Calculated properties

HSE06 run on trigonal KRhO2 in P-3m1 finished: average volume per atom = 13 Å³/atom
MACE-MPA-0 (machine-learned potential) run on Fe2Pd4CuPt in Cmmm, at 12 GPa (remark: without LO-TO splitting) finished: highest phonon wavenumber at q = 0 (without LO–TO splitting) = 267 cm-1